DFT results

[PBEsol on r2SCAN+rVV10 geometries] freestanding (001)-oriented tetragonal HfO2 (P42/nmc) thin film with a thickness of 6 cation layers, Miller indices referred to a 3.6 × 3.6 × 5.2 Å cell, 2 H2O adsorbed per 25 Å² surface cell on each side (remark: the same calculation in r2SCAN+rVV10 missed its lab check; the film left that phase as it relaxed, and what it became depends on the search): energy change from the bare film (per H2O taken up, negative if favorable) = -1.543 eV